bare TiN(100) versus amorphous SiO2 with 4.1 OH per nm², initial uptake of tricarbonyl(trimethylenemethane)ruthenium after the inhibitor butanal (100 Pa; a layer with a one-molecule gap in each cell wherever it stays), precursor at 10 Pa by transition-state theory on rev-vdW-DF2//r2SCAN+rVV10 (no better than guessing on published processes) (remark: this method missed its lab check on sticking probabilities; first steps on ideal surfaces, not a film's selectivity; one patch of a glass that a learned potential made; the limits are for a further step that takes 1 s or no time; the reference surface relaxed to a lower form; the slab has a lower form; this approach missed its lab check on selectivity; uptake on TiN(100) is rough) => lower limit of log10(uptake rate on TiN(100) / uptake rate on SiO₂) at 250 °C -19.0, lower limit of log10(uptake rate on TiN(100) / uptake rate on SiO₂) at 350 °C -16.1, upper limit of log10 of the uptake rate on TiN(100) over that on SiO₂ at 250 °C -16.7, upper limit of log10 of the uptake rate on TiN(100) over that on SiO₂ at 350 °C -12.1